{"formula": "ordered AgCl0.6I0.4", "sg": "Immm", "xc": "DFT (PBEsol)", "computed band gap [eV]": 0.61}
{"formula": "PtPdGe2", "sg": "Pmn21", "case": "(100) slab, slab thickness = 7.3 Å", "xc": "DFT (PBEsol)", "work function [eV]": 4.69}
{"formula": "TaCo3", "case": "slab model of the (0001) surface, ca. 10 Å thick, outermost cobalt exchanged for aluminum", "xc": "DFT (PBEsol)", "work function [eV]": 4.28}
{"formula": "HfWN2", "sg": "P-6m2", "case": "(11-20) slab, slab thickness = 4.4 Å", "xc": "DFT (PBE)", "work function [eV]": 3.73}